- Pd₄AgZn₁₅ (P4/mmm): r²SCAN product of resistivity and electron mean free path along the least favourable axis 10.8 ×10⁻¹⁶ Ω m²
- Sr₅Bi₂OS (P4/mmm): r2SCAN+rVV10 electron eff. mass (ab plane) 0.21 m₀, conduction-band effective mass along c 0.97 m₀